First-principles data

In4Al4As7Sb (Pm), -1% biaxial strain in the (001) plane; GGA-PBE; longest In bond length in the first coordination shell: 2.805 Å; lattice strain Δd/d$_0$ of the (001) planes: 0.989 %
InGaAlAs$_3$ (Imm2, no. 44), +3% biaxial strain in the (100) plane; GGA-PBE; longest In bond length in the first coordination shell: 2.695 Å; lattice strain Δd/d$_0$ of the (100) planes: -1.544 %
In$_2$Ga$_2$SeTe$_3$ (Fmm2, no. 42), -1.5% biaxial strain in the (100) plane; r²SCAN; longest In bond length in the first coordination shell: 2.833 Å; lattice strain Δd/d$_0$ of the (100) planes: 0.531 %
Sc$_2$InN$_3$ (Immm, no. 71); GGA-PBEsol; longest In bond length in the first coordination shell: 2.330 Å